HSE06 on r²SCAN geometries run on low-density a-InGaZnO4 model with ρ = 5.24 g·cm⁻³, In atom (bonded to 5 O at 2.07 to 2.26 Å), quenched structure 5, no defects (remark: such values missed their lab check, which had only other elements; a learned potential made the glass) finished: C_Q(¹¹⁵In) = 215 MHz